- MgCo2Si (P4/mmm): r²SCAN shear modulus 99.6 GPa, Young's modulus 242 GPa, Poisson ratio 0.22, density 6.01 g/cm³, hydrostatic bulk modulus 138 GPa, universal anisotropy index 0.45
- Mg4TiN4 (P-1): r²SCAN shear modulus 75.5 GPa, Young's modulus 190 GPa, Poisson ratio 0.26, density 3.13 g/cm³, hydrostatic bulk modulus 132 GPa, universal anisotropy index 0.49
- Chevrel LiMo$_6$Se$_8$: r²SCAN shear modulus 11.0 GPa, Young's modulus 30.5 GPa, Poisson ratio 0.39, density 6.43 g/cm³, hydrostatic bulk modulus 42.9 GPa, universal anisotropy index 18
- CaCo$_4$O$_8$ (calcium cobalt oxide) (C2/m, no. 12): r²SCAN+U shear modulus 97.4 GPa, Young's modulus 251 GPa, Poisson ratio 0.29, density 5.63 g/cm³, hydrostatic bulk modulus 196 GPa, universal anisotropy index 1.3